DFT results

Q: What does r2SCAN meta-GGA give for an O atom (bonded to 4 In; 3.00 Å from the defect) at interstitial H (charge -1; as H on metal; nearest metals In at 1.8 Å, In at 3.1 Å, In at 3.4 Å, In at 3.5 Å and In at 3.5 Å) in amorphous In-Ga-Zn oxide (In:Ga:Zn = 4:1:1) (remark: not checked against measurements; a learned potential made the glass; usually not the lowest form at this charge; without the cell's charged background, about 0.2 eV higher per unit of positive charge; with the core hole its sign may differ)?
A: The O 1s binding energy shift in the initial-state approximation, relative to the O mean in the pristine film is -0.35 eV and the O 1s binding energy shift without final-state effects, relative to the same atom in the absence of the defect is -0.16 eV.

Task: estimate the r2SCAN meta-GGA result for an O atom (bonded to 1 Ga and 3 Zn; 3.05 Å from the defect) at interstitial H (charge +1; as a hydroxyl; nearest metals Ga at 2.3 Å, Zn at 2.6 Å, Zn at 2.6 Å, Ga at 3.0 Å and Zn at 3.3 Å) in a-Ga-Zn-O (cation ratio Ga:Zn = 2:1) (remark: not checked against measurements; a learned potential made the glass; without the cell's charged background, about 0.2 eV higher per unit of positive charge; with the core hole its sign may differ).
Answer: O 1s binding energy shift in the initial-state approximation, relative to the O mean in the pristine film 0.29 eV and O 1s binding energy shift without final-state effects, relative to the same atom in the absence of the defect -0.05 eV

Task: estimate the r2SCAN meta-GGA result for an O atom (bonded to 3 In; 3.09 Å from the defect) at interstitial H (charge -1; as H on metal; nearest metals In at 1.8 Å, In at 1.9 Å, Zn at 2.6 Å, In at 3.2 Å and Zn at 3.5 Å) in amorphous In-Zn oxide (In:Zn = 2:1) (remark: not checked against measurements; a learned potential made the glass; usually not the lowest form at this charge; without the cell's charged background, about 0.2 eV higher per unit of positive charge; with the core hole its sign may differ).
Answer: O 1s binding energy shift in the initial-state approximation, relative to the O mean in the pristine film -0.63 eV and O 1s binding energy shift without final-state effects, relative to the same atom in the absence of the defect -0.07 eV

Task: estimate the r2SCAN meta-GGA result for an O atom (bonded to 2 In and 1 Zn; 3.61 Å from the defect) at interstitial H (charge +1; as a hydroxyl; nearest metals Zn at 2.4 Å, In at 2.5 Å, Zn at 2.5 Å, Ga at 2.6 Å and Zn at 2.7 Å) in non-crystalline In–Ga–Zn oxide with [In]:[Ga]:[Zn] = 3:2:1 (remark: not checked against measurements; a learned potential made the glass; without the cell's charged background, about 0.2 eV higher per unit of positive charge; with the core hole its sign may differ).
Answer: O 1s binding energy shift in the initial-state approximation, relative to the O mean in the pristine film 0.00 eV and O 1s binding energy shift without final-state effects, relative to the same atom in the absence of the defect 0.18 eV

Task: estimate the r2SCAN meta-GGA result for an O atom (bonded to 1 In and 3 Zn; 3.31 Å from the defect) at an O vacancy holding one H (charge +1; as H on metal; the missing O was bonded to 2 In and 2 Zn; nearest metals Zn at 2.0 Å, In at 2.1 Å, Zn at 2.1 Å, In at 2.5 Å and Zn at 2.9 Å) in a-In-Zn-O (cation ratio In:Zn = 1:2) (remark: not checked against measurements; a learned potential made the glass; without the cell's charged background, about 0.2 eV higher per unit of positive charge; with the core hole its sign may differ).
Answer: O 1s binding energy shift in the initial-state approximation, relative to the O mean in the pristine film -0.23 eV and O 1s binding energy shift without final-state effects, relative to the same atom in the absence of the defect -0.16 eV

Task: estimate the r2SCAN meta-GGA result for an O atom (bonded to 1 In, 1 Ga and 2 Zn; 3.05 Å from the defect) at an O vacancy holding one H (charge +1; as H on metal; the missing O was bonded to 1 In and 2 Zn; nearest metals Zn at 1.9 Å, Zn at 2.0 Å, In at 2.1 Å, In at 3.3 Å and Ga at 3.4 Å) in non-crystalline In–Ga–Zn oxide with [In]:[Ga]:[Zn] = 3:1:2 (remark: not checked against measurements; a learned potential made the glass; without the cell's charged background, about 0.2 eV higher per unit of positive charge; with the core hole its sign may differ).
Answer: O 1s binding energy shift in the initial-state approximation, relative to the O mean in the pristine film 0.63 eV and O 1s binding energy shift without final-state effects, relative to the same atom in the absence of the defect 0.24 eV

Task: estimate the r2SCAN meta-GGA result for an O atom (bonded to 2 In and 2 Ga; 3.68 Å from the defect) at an O vacancy holding two H (charge +2; as one H on metal and a hydroxyl; the missing O was bonded to 1 In and 2 Ga; nearest metals Ga at 1.9 Å, In at 2.2 Å, Ga at 2.5 Å, Ga at 2.8 Å and Ga at 3.6 Å) in a-In-Ga-O (cation ratio In:Ga = 1:2) (remark: not checked against measurements; a learned potential made the glass; without the cell's charged background, about 0.2 eV higher per unit of positive charge; with the core hole its sign may differ).
Answer: O 1s binding energy shift in the initial-state approximation, relative to the O mean in the pristine film 0.33 eV and O 1s binding energy shift without final-state effects, relative to the same atom in the absence of the defect 0.37 eV

Q: What does r2SCAN meta-GGA give for an O atom (bonded to 3 In and 1 Zn; to 2 In and 2 Zn without the defect; 2.68 Å from the defect) at an O vacancy with one H 2.2 Å away (charge -1; as H on metal; the missing O was bonded to 2 In and 1 Zn; the metals nearest to the vacant site are In at 1.6 Å, In at 1.8 Å, Zn at 2.3 Å, In at 3.2 Å and In at 3.3 Å) in a-In-Zn-O (cation ratio In:Zn = 1:1) (remark: not checked against measurements; a learned potential made the glass; the structure isn't a minimum in HSE06; it may ionize in a larger cell; metals trap two of the electrons, and in HSE06 such forms are almost never as stable as charge +1; without the cell's charged background, about 0.2 eV higher per unit of positive charge; with the core hole its sign may differ)?
A: The O 1s binding energy shift in the initial-state approximation, relative to the O mean in the pristine film is 0.16 eV and the O 1s binding energy shift without final-state effects, relative to the same atom in the absence of the defect is 0.01 eV.

Q: What does r2SCAN meta-GGA give for an O atom (neighbours Zn at 1.87 Å (which has 4 O), Zn at 1.88 Å (4 O), Zn at 1.93 Å (4 O); 2.84 Å from the defect) at an O vacancy with one H 3.9 Å away (charge -1; as H on metal; the missing O was bonded to 4 Zn; the metals nearest to the vacant site are Zn at 1.6 Å, Zn at 1.8 Å, Zn at 1.9 Å, Zn at 2.1 Å and Zn at 2.9 Å) in a-Ga-Zn-O (cation ratio Ga:Zn = 1:2) (remark: not checked against measurements; a learned potential made the glass; it may ionize in a larger cell; metals trap two of the electrons, and in HSE06 such forms are almost never as stable as charge +1; without the cell's charged background, about 0.2 eV higher per unit of positive charge; with the core hole its sign may differ)?
A: The O 1s binding energy shift in the initial-state approximation, relative to the O mean in the pristine film is -0.78 eV and the O 1s binding energy shift without final-state effects, relative to the same atom in the absence of the defect is -0.95 eV.

Q: What does r2SCAN meta-GGA give for an O atom (bonded to 2 In and 2 Ga; 3.12 Å from the defect) at an O vacancy holding one H (charge +1; as H on metal; the missing O was bonded to 2 Ga and 1 Zn; nearest metals Ga at 1.7 Å, Ga at 1.7 Å, Zn at 2.6 Å, Ga at 3.5 Å and Zn at 3.5 Å) in amorphous In-Ga-Zn oxide (In:Ga:Zn = 2:3:1) (remark: not checked against measurements; a learned potential made the glass; includes a lasting rearrangement of the glass; without the cell's charged background, about 0.2 eV higher per unit of positive charge; with the core hole its sign may differ)?
A: The O 1s binding energy shift in the initial-state approximation, relative to the O mean in the pristine film is 0.99 eV and the O 1s binding energy shift without final-state effects, relative to the same atom in the absence of the defect is 0.23 eV.

Task: estimate the r2SCAN meta-GGA result for an O atom (bonded to 4 In; 2.64 Å from the defect) at an O vacancy with one H 2.6 Å away (charge -1; as H on metal; the missing O was bonded to 4 In; the metals nearest to the vacant site are In at 1.8 Å, In at 2.1 Å, In at 2.3 Å, In at 3.0 Å and In at 3.9 Å) in amorphous In₂O₃ (a-In₂O₃) (remark: not checked against measurements; a learned potential made the glass; it may ionize in a larger cell; metals trap two of the electrons, and in HSE06 such forms are almost never as stable as charge +1; without the cell's charged background, about 0.2 eV higher per unit of positive charge; with the core hole its sign may differ).
Answer: O 1s binding energy shift in the initial-state approximation, relative to the O mean in the pristine film 0.69 eV and O 1s binding energy shift without final-state effects, relative to the same atom in the absence of the defect -0.05 eV

Task: estimate the r2SCAN meta-GGA result for an O atom (bonded to 4 In; to 3 In without the defect; 3.80 Å from the defect) at an O vacancy with one H 2.6 Å away (charge -1; as H on metal; the missing O was bonded to 3 In and 1 Ga; the metals nearest to the vacant site are In at 1.7 Å, Ga at 2.2 Å, In at 2.2 Å, Ga at 2.5 Å and Ga at 3.5 Å) in a-In-Ga-O (cation ratio In:Ga = 2:1) (remark: not checked against measurements; a learned potential made the glass; metals trap two of the electrons, and in HSE06 such forms are almost never as stable as charge +1; without the cell's charged background, about 0.2 eV higher per unit of positive charge; with the core hole its sign may differ).
Answer: O 1s binding energy shift in the initial-state approximation, relative to the O mean in the pristine film -0.24 eV and O 1s binding energy shift without final-state effects, relative to the same atom in the absence of the defect 0.36 eV

Task: estimate the r2SCAN meta-GGA result for an O atom (bonded to 3 Ga and 1 Zn; 2.82 Å from the defect) at an O vacancy holding two H (charge 0; as two H on metals; the missing O was bonded to 1 In, 1 Ga and 1 Zn; nearest metals Zn at 2.1 Å, Ga at 2.2 Å, In at 2.6 Å, Ga at 2.8 Å and Zn at 3.1 Å) in amorphous In-Ga-Zn oxide (In:Ga:Zn = 1:4:1) (remark: not checked against measurements; a learned potential made the glass; with the core hole its sign may differ).
Answer: O 1s binding energy shift in the initial-state approximation, relative to the O mean in the pristine film -0.07 eV and O 1s binding energy shift without final-state effects, relative to the same atom in the absence of the defect 0.09 eV

Task: estimate the r2SCAN meta-GGA result for an O atom (bonded to 2 In and 1 Ga; 3.34 Å from the defect) at an O vacancy with one H 3.4 Å away (charge -1; as H on metal; the missing O was bonded to 3 In and 1 Ga; the metals nearest to the vacant site are Ga at 1.5 Å, Zn at 1.9 Å, Ga at 2.2 Å, Zn at 3.2 Å and Ga at 3.3 Å) in amorphous InGaZnO₄ (a-InGaZnO₄) (remark: not checked against measurements; a learned potential made the glass; metals trap two of the electrons, and in HSE06 such forms are almost never as stable as charge +1; without the cell's charged background, about 0.2 eV higher per unit of positive charge; with the core hole its sign may differ).
Answer: O 1s binding energy shift in the initial-state approximation, relative to the O mean in the pristine film -0.01 eV and O 1s binding energy shift without final-state effects, relative to the same atom in the absence of the defect -0.18 eV

Task: estimate the r2SCAN meta-GGA result for an O atom (bonded to 1 Ga and 3 Zn; to 1 Ga and 2 Zn without the defect; 2.44 Å from the defect) at an O vacancy with one H 2.4 Å away (charge -1; as H on metal; the missing O was bonded to 1 In, 1 Ga and 2 Zn; the metals nearest to the vacant site are Zn at 1.5 Å, Zn at 1.6 Å, In at 2.0 Å, Ga at 3.0 Å and Ga at 3.6 Å) in non-crystalline In–Ga–Zn oxide with [In]:[Ga]:[Zn] = 1:1:2 (remark: not checked against measurements; a learned potential made the glass; it may ionize in a larger cell; metals trap two of the electrons, and in HSE06 such forms are almost never as stable as charge +1; includes a lasting rearrangement of the glass; without the cell's charged background, about 0.2 eV higher per unit of positive charge; with the core hole its sign may differ).
Answer: O 1s binding energy shift in the initial-state approximation, relative to the O mean in the pristine film -0.04 eV and O 1s binding energy shift without final-state effects, relative to the same atom in the absence of the defect -0.22 eV

Q: What does r2SCAN meta-GGA give for an O atom (bonded to 1 Ga and 3 Zn; 2.75 Å from the defect) at interstitial H (charge +1; as a hydroxyl; nearest metals Zn at 2.4 Å, Zn at 2.4 Å, Zn at 2.5 Å, In at 2.8 Å and Ga at 2.8 Å) in non-crystalline In–Ga–Zn oxide with [In]:[Ga]:[Zn] = 1:3:6 (remark: not checked against measurements; a learned potential made the glass; includes a lasting rearrangement of the glass; without the cell's charged background, about 0.2 eV higher per unit of positive charge; with the core hole its sign may differ)?
A: The O 1s binding energy shift in the initial-state approximation, relative to the O mean in the pristine film is 0.28 eV and the O 1s binding energy shift without final-state effects, relative to the same atom in the absence of the defect is -0.02 eV.

Q: What does r2SCAN meta-GGA give for an O atom (bonded to 3 Ga; 3.66 Å from the defect) at interstitial H (charge +1; as a hydroxyl; nearest metals Ga at 2.3 Å, Ga at 2.5 Å, Ga at 2.7 Å, In at 2.9 Å and In at 3.1 Å) in amorphous In-Ga oxide (In:Ga = 1:5) (remark: not checked against measurements; a learned potential made the glass; without the cell's charged background, about 0.2 eV higher per unit of positive charge; with the core hole its sign may differ)?
A: The O 1s binding energy shift in the initial-state approximation, relative to the O mean in the pristine film is -0.03 eV and the O 1s binding energy shift without final-state effects, relative to the same atom in the absence of the defect is 0.21 eV.

Q: What does r2SCAN meta-GGA give for an O atom (bonded to 1 In and 2 Ga; 2.73 Å from the defect) at interstitial H (charge -1; as H on metal; nearest metals Zn at 1.8 Å, In at 2.0 Å, Zn at 2.6 Å, Ga at 2.8 Å and Ga at 2.9 Å) in non-crystalline In–Ga–Zn oxide with [In]:[Ga]:[Zn] = 1:3:2 (remark: not checked against measurements; a learned potential made the glass; usually not the lowest form at this charge; without the cell's charged background, about 0.2 eV higher per unit of positive charge; with the core hole its sign may differ)?
A: The O 1s binding energy shift in the initial-state approximation, relative to the O mean in the pristine film is -0.20 eV and the O 1s binding energy shift without final-state effects, relative to the same atom in the absence of the defect is -0.32 eV.

Task: estimate the r2SCAN meta-GGA result for an O atom (neighbours Ga at 1.83 Å (which has 5 O), Ga at 1.99 Å (6 O), In at 2.14 Å (5 O), In at 2.36 Å (5 O); 2.85 Å from the defect) at an O vacancy (charge 0; the missing O was bonded to 4 In; nearest metals In at 1.7 Å, In at 2.3 Å, In at 2.6 Å, In at 2.7 Å and Ga at 2.9 Å) in amorphous In-Ga oxide (In:Ga = 3:1) (remark: not checked against measurements; a learned potential made the glass; it may ionize in a larger cell; with the core hole its sign may differ).
Answer: O 1s binding energy shift in the initial-state approximation, relative to the O mean in the pristine film 0.32 eV and O 1s binding energy shift without final-state effects, relative to the same atom in the absence of the defect 0.31 eV

Task: estimate the r2SCAN meta-GGA result for an O atom (bonded to 3 In and 1 Zn; 3.58 Å from the defect) at an O vacancy with one H 4.0 Å away (charge -1; as H on metal; the missing O was bonded to 2 In and 2 Zn; the metals nearest to the vacant site are Ga at 1.6 Å, In at 1.6 Å, Zn at 2.1 Å, Ga at 3.2 Å and Zn at 3.4 Å) in amorphous In-Ga-Zn oxide (In:Ga:Zn = 3:1:1) (remark: not checked against measurements; a learned potential made the glass; it may ionize in a larger cell; metals trap two of the electrons, and in HSE06 such forms are almost never as stable as charge +1; without the cell's charged background, about 0.2 eV higher per unit of positive charge; with the core hole its sign may differ).
Answer: O 1s binding energy shift in the initial-state approximation, relative to the O mean in the pristine film -0.03 eV and O 1s binding energy shift without final-state effects, relative to the same atom in the absence of the defect 0.07 eV

Task: estimate the r2SCAN meta-GGA result for an O atom (bonded to 1 In, 1 Ga and 1 Zn; 3.63 Å from the defect) at an O vacancy with one H 3.9 Å away (charge -1; as H on metal; the missing O was bonded to 1 In and 2 Ga; the metals nearest to the vacant site are In at 1.4 Å, Ga at 1.7 Å, Zn at 2.2 Å, Ga at 2.8 Å and Zn at 3.6 Å) in non-crystalline In–Ga–Zn oxide with [In]:[Ga]:[Zn] = 1:2:1 (remark: not checked against measurements; a learned potential made the glass; metals trap two of the electrons, and in HSE06 such forms are almost never as stable as charge +1; without the cell's charged background, about 0.2 eV higher per unit of positive charge; with the core hole its sign may differ).
Answer: O 1s binding energy shift in the initial-state approximation, relative to the O mean in the pristine film -0.29 eV and O 1s binding energy shift without final-state effects, relative to the same atom in the absence of the defect 0.01 eV

Task: estimate the r2SCAN meta-GGA result for an O atom (bonded to 3 In and 1 Zn; 3.98 Å from the defect) (the lower in shift of 2 such) at interstitial H (charge +1; as a hydroxyl; nearest metals In at 2.6 Å, In at 2.7 Å, In at 2.7 Å, In at 2.8 Å and In at 2.8 Å) in amorphous In-Zn oxide (In:Zn = 5:1) (remark: not checked against measurements; a learned potential made the glass; without the cell's charged background, about 0.2 eV higher per unit of positive charge; with the core hole its sign may differ).
Answer: O 1s binding energy shift in the initial-state approximation, relative to the O mean in the pristine film -0.19 eV and O 1s binding energy shift without final-state effects, relative to the same atom in the absence of the defect -0.01 eV

Q: What does r2SCAN meta-GGA give for an O atom (bonded to 2 In and 1 Zn; 3.30 Å from the defect) at an O vacancy holding two H (charge 0; as two H on metals; the missing O was bonded to 1 In, 1 Ga and 1 Zn; nearest metals Ga at 1.7 Å, Zn at 2.1 Å, In at 2.2 Å, Zn at 3.4 Å and Ga at 3.5 Å) in non-crystalline In–Ga–Zn oxide with [In]:[Ga]:[Zn] = 2:1:2 (remark: not checked against measurements; a learned potential made the glass; with the core hole its sign may differ)?
A: The O 1s binding energy shift in the initial-state approximation, relative to the O mean in the pristine film is -0.60 eV and the O 1s binding energy shift without final-state effects, relative to the same atom in the absence of the defect is 0.04 eV.

Q: What does r2SCAN meta-GGA give for an O atom (bonded to 4 In; 2.47 Å from the defect) at an O vacancy (charge +2; the missing O was bonded to 3 In and 1 Ga; nearest metals In at 2.1 Å, Ga at 2.2 Å, In at 2.3 Å, In at 2.6 Å and Ga at 3.4 Å) in a-In-Ga-O (cation ratio In:Ga = 1:1) (remark: not checked against measurements; a learned potential made the glass; without the cell's charged background, about 0.2 eV higher per unit of positive charge; with the core hole its sign may differ)?
A: The O 1s binding energy shift in the initial-state approximation, relative to the O mean in the pristine film is 0.27 eV and the O 1s binding energy shift without final-state effects, relative to the same atom in the absence of the defect is 0.62 eV.

Q: What does r2SCAN meta-GGA give for an O atom (bonded to 3 In and 1 Zn; 3.13 Å from the defect) at interstitial H (charge -1; as H on metal; nearest metals Zn at 1.7 Å, Zn at 1.8 Å, Zn at 2.4 Å, Zn at 3.0 Å and Zn at 3.3 Å) in a-In-Zn-O (cation ratio In:Zn = 1:3) (remark: not checked against measurements; a learned potential made the glass; it may ionize in a larger cell; usually not the lowest form at this charge; without the cell's charged background, about 0.2 eV higher per unit of positive charge; with the core hole its sign may differ)?
A: The O 1s binding energy shift in the initial-state approximation, relative to the O mean in the pristine film is 0.04 eV and the O 1s binding energy shift without final-state effects, relative to the same atom in the absence of the defect is -0.01 eV.

Task: estimate the r2SCAN meta-GGA result for an O atom (bonded to 4 Zn; 3.29 Å from the defect) at an O vacancy (charge 0; the missing O was bonded to 1 In and 3 Zn; nearest metals In at 2.1 Å, Zn at 2.2 Å, Zn at 2.5 Å, Zn at 2.7 Å and Zn at 3.1 Å) in a-In-Zn-O (cation ratio In:Zn = 1:5) (remark: not checked against measurements; a learned potential made the glass; it may ionize in a larger cell; with the core hole its sign may differ).
Answer: O 1s binding energy shift in the initial-state approximation, relative to the O mean in the pristine film 0.06 eV and O 1s binding energy shift without final-state effects, relative to the same atom in the absence of the defect 0.23 eV

Task: estimate the r2SCAN meta-GGA result for an O atom (bonded to 2 Ga and 2 Zn; 3.35 Å from the defect) at interstitial H (charge +1; as a hydroxyl; nearest metals Ga at 2.4 Å, Zn at 2.4 Å, Ga at 2.7 Å, Ga at 2.7 Å and Zn at 2.9 Å) in a-Ga-Zn-O (cation ratio Ga:Zn = 1:1) (remark: not checked against measurements; a learned potential made the glass; includes a lasting rearrangement of the glass; without the cell's charged background, about 0.2 eV higher per unit of positive charge; with the core hole its sign may differ).
Answer: O 1s binding energy shift in the initial-state approximation, relative to the O mean in the pristine film 0.69 eV and O 1s binding energy shift without final-state effects, relative to the same atom in the absence of the defect -0.01 eV

Q: What does r2SCAN meta-GGA give for an O atom (neighbours Zn at 1.92 Å (which has 4 O), Zn at 1.94 Å (4 O), Zn at 1.98 Å (4 O); 2.41 Å from the defect) at interstitial H (charge -1; as H on metal; nearest metals Zn at 1.7 Å, Zn at 1.7 Å, Zn at 2.2 Å, Zn at 2.8 Å and Zn at 3.4 Å) in a-Ga-Zn-O (cation ratio Ga:Zn = 1:5) (remark: not checked against measurements; a learned potential made the glass; usually not the lowest form at this charge; without the cell's charged background, about 0.2 eV higher per unit of positive charge; with the core hole its sign may differ)?
A: The O 1s binding energy shift in the initial-state approximation, relative to the O mean in the pristine film is -0.70 eV and the O 1s binding energy shift without final-state effects, relative to the same atom in the absence of the defect is -0.77 eV.

Task: estimate the r2SCAN meta-GGA result for an O atom (neighbours Ga at 1.87 Å (which has 4 O), Ga at 1.90 Å (5 O), Ga at 1.96 Å (4 O); 2.37 Å from the defect) at interstitial H (charge -1; as H on metal; nearest metals Ga at 1.7 Å, Ga at 1.9 Å, Ga at 2.8 Å, Ga at 3.2 Å and Ga at 3.3 Å) in amorphous Ga₂O₃ (a-Ga₂O₃) (remark: not checked against measurements; a learned potential made the glass; usually not the lowest form at this charge; without the cell's charged background, about 0.2 eV higher per unit of positive charge; with the core hole its sign may differ).
Answer: O 1s binding energy shift in the initial-state approximation, relative to the O mean in the pristine film -0.79 eV and O 1s binding energy shift without final-state effects, relative to the same atom in the absence of the defect -1.12 eV

Task: estimate the r2SCAN meta-GGA result for an O atom (bonded to 3 Ga; 2.87 Å from the defect) at interstitial H (charge -1; as a hydroxyl; nearest metals Zn at 2.5 Å, Ga at 2.5 Å, Ga at 2.5 Å, Ga at 2.6 Å and Ga at 2.8 Å) in a-Ga-Zn-O (cation ratio Ga:Zn = 5:1) (remark: not checked against measurements; a learned potential made the glass; metals trap two of the electrons; includes a lasting rearrangement of the glass; without the cell's charged background, about 0.2 eV higher per unit of positive charge; with the core hole its sign may differ).
Answer: O 1s binding energy shift in the initial-state approximation, relative to the O mean in the pristine film -0.28 eV and O 1s binding energy shift without final-state effects, relative to the same atom in the absence of the defect -0.05 eV